With r²SCAN, we obtain for an O atom (bonded to 2 In and 2 Zn; 3.82 Å from the defect) at interstitial H (charge +1; as a hydroxyl; nearest metals Zn at 2.3 Å, Ga at 2.4 Å, Zn at 2.4 Å, In at 2.6 Å and Zn at 2.7 Å) in a-InGaZnO4 (cooling rate 3 K/ps) (remark: not checked against measurements; a learned potential made the glass; without the cell's charged background, about 0.2 eV higher per unit of positive charge; with the core hole its sign may differ) an initial-state O 1s core-level shift (CLS) from the mean O binding energy in the defect-free film of -0.36 eV and a ΔEB(O 1s, initial state) with respect to the same site in the defect-free cell of 0.04 eV.